At the r²SCAN+U level, Fr2Pu2O7 (C2/m) shows a n(Pu 6d) per atom summed over filled states of 1.6, a Pu 6d-band center vs. VBM (occupied states) of -3.61 eV, a n(Pu 5f) per atom summed over filled states of 4.7, a Pu 5f-band center vs. VBM (occupied states) of -2.15 eV, a n(O 2p) per atom summed over filled states of 4.5 and an O 2p-band center vs. VBM (occupied states) of -2.71 eV.
At the r²SCAN level, La₂RhPd₃Ga₄ (P-4m2) shows a mean La Bader volume of 21.8 Å³, a mean Rh Bader volume of 20.9 Å³, a mean Pd Bader volume of 21.8 Å³ and a mean Ga Bader volume of 15.8 Å³.
According to r²SCAN, Hf3Ti4TaN8 (R-3m) has a plasma energy ħω_p of 6.90 eV, a vF,rms of 6.93 ×10⁵ m/s, a λ × ρ0 of 7.47 ×10⁻¹⁶ Ω m², a lowest free-carrier plasma energy of 6.86 eV, a largest principal plasma frequency of 6.92 eV and a resistivity scaling figure of merit ρλ for the best axis of 7.42 ×10⁻¹⁶ Ω m².
According to r²SCAN+rVV10, CsAgTeS₃ (P2₁/c) has an EFG Vzz (Cs) of -7.09 ×10²¹ V/m², a ηQ(Cs) of 0.57, a magnitude of the Cs quadrupole coupling constant of 0.588 MHz, a highest NQR transition frequency for Cs of 0.122 MHz, an EFG Vzz (Ag) of -1.64 ×10²¹ V/m² and a ηQ(Ag) of 0.52.
At the r²SCAN+rVV10 level, Ag₆InCl₁₂ (R-3) shows a centre of gravity of the occupied Cl 3p states with respect to the Fermi energy of -2.82 eV.
At the r²SCAN level, Ni₁₄IrZn (Amm2) shows a mean Ni Bader volume of 10.7 Å³, a mean Ir Bader volume of 16.0 Å³ and a mean Zn Bader volume of 9.9 Å³.
According to r²SCAN+rVV10, HoSbBr₆ (C2) has a formation enthalpy of -1.39 eV atom⁻¹.
According to r²SCAN, Mn₃NiRh₂As₃ (Amm2) has an electronic DOS at the Fermi energy of 0.41 per eV per atom.
At the r²SCAN level, Ca2Ir3AlSi4 (P-4m2) shows a plasma energy ħω_p of 4.49 eV, a vF,rms of 5.12 ×10⁵ m/s, a λ × ρ0 of 13.2 ×10⁻¹⁶ Ω m², a lowest free-carrier plasma energy of 2.83 eV, a largest principal plasma frequency of 5.13 eV and a resistivity scaling figure of merit ρλ for the best axis of 10.2 ×10⁻¹⁶ Ω m².
At the r²SCAN level, ScTi2In (Cmcm) shows a μ_Sc of 0.33 μ_B, a μ_Ti of 1.29 μ_B and a μ_In of -0.09 μ_B.
At the r²SCAN level, Ca2Co3Ga9 (C2/c) shows an average volume per atom of 15.7 A^3/atom.
At the r²SCAN level, Ca₁₁Ga₇ (Fm-3m) shows an elastic stiffness constant C11 of 62.9 GPa, an elastic stiffness constant C12 of 22.2 GPa and an elastic stiffness constant C44 of 25.7 GPa.
At the r²SCAN+U level, SrW2O6 (C2/m) shows an effective mass of holes at 39° to the c-axis of 2.4 m_0, a hole effective mass along [010] of 5.5 m_0 and a hole effective mass at 39° from the normal to the bc plane of 15 m_0.
At the r²SCAN level, La₂Pd₂In (Immm) shows an imaginary part of the interband dielectric function at 0.5 eV of 35, an imaginary part of the interband dielectric function at 0.75 eV of 43, an imaginary part of the interband dielectric function at 1 eV of 38, an imaginary part of the interband dielectric function at 1.25 eV of 28, an imaginary part of the interband dielectric function at 1.5 eV of 24 and an imaginary part of the interband dielectric function at 2 eV of 16.
According to r²SCAN shifted to the HSE06 gap+SOC, β-KBiP₂Se₆ has an index of refraction at 23° to the a-axis for a wavelength of 589 nm of 3.55, a principal index of refraction at λ = 589 nm with vibration direction 25° from c of 3.65 and a refractive index at 589 nm for light polarized along b of 3.78.
According to r²SCAN, rhombohedral holmium oxyfluoride has a bulk elastic modulus of 157 GPa.